{"formula": "chalcopyrite LISe", "xc": "DFT-PBEsol", "formation energy from the elements [eV per atom]": -0.84}
{"formula": "AlInPAs", "sg": "Pm, #6", "xc": "PET-OMAD-S (machine-learned potential)", "formation energy from the elements [eV per atom]": -0.33}
{"formula": "YInO3", "sg": "R32", "xc": "DFT-PBEsol", "formation energy from the elements [eV per atom]": -2.63}
{"formula": "AgSbSeTe", "sg": "P3m1, #156", "xc": "MACE-MPA-0 (machine-learned potential)", "formation energy from the elements [eV per atom]": -0.12}